crystal	space group	system	functional	remark	result
(101) surface of α-cristobalite SiO2 with 4.9 Q³ silanols per nm²	-	reaction O-WF3(OH)2* + H2O → O-WF2(OH)3* + HF (co-reactant's ligand exchange; following O-H* + WF6 → O-WF5* + HF and then O-WF5* + H2O → O-WF4(OH)* + HF and then O-WF4(OH)* + H2O → O-WF3(OH)2* + HF; the grafted W is bonded to one O of the surface), 1.63 nm² supercell	transition-state theory on r2SCAN+rVV10	this method missed its lab check on barriers; a higher saddle may lie on the way; the products lie above the transition state	base-10 logarithm of the forward reaction rate constant (s⁻¹) from the adsorbed complex at 300 °C 3.1; base-10 logarithm of the forward reaction rate constant (s⁻¹) from the adsorbed complex at 400 °C 4.4
beta-gallium(III) oxide	-	Li substituting for Ga, tetrahedrally coordinated Ga site, charge state -2	r2SCAN + T-matrix	not checked against measurements; the defect's scattering is probably a little low; a charged defect's resonance can depend on the cell's size; the change in the bonds probably reaches beyond the atoms calculated	lowest phonon resonance frequency (sharp or broad resonance) in the scattering phase shifts 5.8 THz
a-InGaZnO (In:Ga:Zn = 1:4:1)	-	O atom (bonded to 2 Ga and 1 Zn at 1.87 to 1.96 Å), defect-free, melt-quenched sample 7	HSE06 on r2SCAN geometries	such values missed their lab check; a learned potential made the glass	¹⁷O quadrupolar coupling constant C_Q 2.88 MHz
a-InZnO (In:Zn = 1:5)	-	Zn atom (neighbours O at 1.93, 1.96 and 2.01 Å; H at 1.75 Å; nearest metal Zn at 2.85 Å; 1.75 Å from the defect) at an O vacancy holding one H (charge +1; as H on metal; the missing O was bonded to 2 In and 2 Zn; nearest metals Zn at 2.0 Å, Zn at 2.0 Å, In at 2.2 Å, In at 2.9 Å and Zn at 3.2 Å)	r²SCAN	such values missed their lab check; a learned potential made the glass	⁶⁷Zn quadrupole coupling constant (C_Q) 7.5 MHz; asymmetry ηQ of the quadrupole coupling tensor 0.66
corundum (aluminum oxide)	-	Na substituting for Al, charge 0, spin 1, about C1 symmetry, nucleus: Na with 6 O at 2.04 to 2.24 Å, part of the defect, 2.1 Å from the atom with the most spin	HSE	the isotropic part lacks core polarization	²³Na HFC principal value Ai (smallest in magnitude) 0.55 MHz; principal component of the sodium-23 hyperfine interaction with the second-largest magnitude 9.41 MHz; A(²³Na) principal component of largest magnitude 12.6 MHz
magnesium aluminate	Fd-3m	spinel-type structure, tensile loading in the [110] direction, remaining stresses relaxed to zero	HSE06 on r2SCAN geometries	past the first instability in r2SCAN; on a coarse k-mesh that may miss the band edges	energy gap Eg at the strain of maximum r2SCAN stress 4.87 eV
InGaZnO4 (amorphous, quench rate = 3 K/ps)	-	Ga atom (bonded to 5 O; 3.00 Å from the defect) at an O vacancy holding one H (charge -1; as H on metal; the missing O was bonded to 2 Ga and 2 Zn; nearest metals Ga at 1.6 Å, Zn at 1.7 Å, Zn at 2.0 Å, Ga at 2.5 Å and Zn at 3.4 Å)	HSE06 on r2SCAN geometries	such values missed their lab check; a learned potential made the glass; it may ionize in a larger cell; metals trap two of the electrons, and in HSE06 such forms are almost never as stable as charge +1	⁷¹Ga NMR quadrupolar coupling parameter C_Q -16.3 MHz
hydroxylated monoclinic ZrO2(-111) surface (4.5 bridging OH/nm²)	-	surface Zr atom (bonded to 6 O, and to Cl of the adsorbate; 1.6 Å below the adsorbate-free surface's top heavy atom) beside the adsorbed product of the step O-H* + SiH2Cl2 → O-SiH2Cl* + HCl, θ = 0.75 nm⁻²	HSE06 ΔSCF on r2SCAN+rVV10 geometries	its lab check passed, but had no case like this; its calibration, in a metal, may not carry over; the product may have lower forms; less sure for a transition metal in a compound	Zr 3d5/2 core-level binding energy (CLBE, from the surface's pre-adsorption vacuum level, aligned to one measured peak) 186.13 eV